Calculated properties

Formula; Space group; Method; 300 K resistivity of 8-nm-wide square nanowires calculated with the r²SCAN functional [uOhm cm]
NiMgLiSb; #216; r2SCAN; 100.4
Pd2NiZr; #123; r2SCAN; 32.3
HfMgY2Sb2; #115; r2SCAN; 55.0
Ir2KAs2; #139; r2SCAN; 44.4
PdLiH2; #166; r2SCAN; 8.8
LiPtCu6; P4/mmm; r2SCAN; 14.3